Simulation summary

the Ta_Si defect 2.1 Å beneath the Sc-terminated (010) surface of ScSi (lattice parameters c < a < b, Ta relaxed off-site) was studied in BEEF-vdW on rescaled rev-vdW-DF2 geometries (remark: the same calculation in rev-vdW-DF2 missed its lab check on pure metals; a host atom moved far off its site), where its substitutional energy of Ta at the Si site (μ_Ta and μ_Si from the pure solids) equals 3.26 eV.